DFT results

1. gaseous Nb(SiMe3)F4⁻, doublet, anion of: tetrafluoro(trimethylsilyl)niobium: ωB97X-D3(BJ) lowest Hirshfeld spin population on one F atom 0.00, highest Hirshfeld spin population on one F atom 0.07